Calculated properties

Within r2SCAN meta-GGA, CaPtAl₆ (space group #123) is found to have an electric field gradient (EFG) Vzz at platinum nuclei of 6.30 ×10²¹ V/m² and an asymmetry parameter η of the Pt EFG tensor of 0.00.
Within HSE06 + SOC, holes in ordered MoSe₀.₅S₁.₅ (space group #156) is found to have a maximum PF/τ at 600 K with a Seebeck coefficient of at least 100 μV/K in magnitude of 8.5 ×10¹⁰ W/(m K² s) and a maximum PF/τ at 900 K with a Seebeck coefficient of at least 100 μV/K in magnitude of 19 ×10¹⁰ W/(m K² s).
BiIrS (space group P213) was studied in r2SCAN meta-GGA, where its electric field gradient (EFG) Vzz at iridium nuclei equals -1.96 ×10²¹ V/m² and its asymmetry parameter η of the Ir EFG tensor equals 0.00.
Within r²SCAN with HSE06 band edges, oxygen on the nitrogen site (O_{N}) in BaMg₃TiN₄ (space group #8) (2a (0.25, 0, 0.85), allowed μi giving the lowest defect ΔHf) (remark: further charges may be stable) is found to have a formation energy for EF in the middle of the band gap of -0.15 eV.
Within r²SCAN+rVV10 and r²SCAN, wurtzite CdSe (space group P63mc) is found to have a hole effective mass including the polaron correction of 1.2 m_e.
V₂RuGa (space group #71) was studied in r²SCAN + SOC, where its magnetic anisotropy energy density equals 0.42 MJ/m³ and its magnetocrystalline anisotropy energy equals 0.071 meV per magnetic atom.
V₂Pt (space group #69) was studied in r2SCAN meta-GGA, where its asymmetry parameter η of the V EFG tensor equals 0.34, its electric field gradient (EFG) Vzz at platinum nuclei equals 3.85 ×10²¹ V/m² and its asymmetry parameter η of the Pt EFG tensor equals 0.45.
Cs₂CuBrCl₆ (space group #139) was studied in r²SCAN+rVV10 shifted to the HSE06 gap, where its α_dir(589 nm) equals 35 per μm.